Computed values

When [Ba(C2O4)(H2O)8](aq) (tricapped trigonal prismatic, singlet, ligand bound by 1 carboxyl O; ligand, in any protonation state: oxalate) is calculated with ωB97M-V/SMD//B3LYP-D4 with no outer waters, the Wiberg bond order between barium and the coordinated carboxyl oxygen is 0.05 and the highest Wiberg bond index (WBI) between Ba and a coordinated water molecule is 0.04.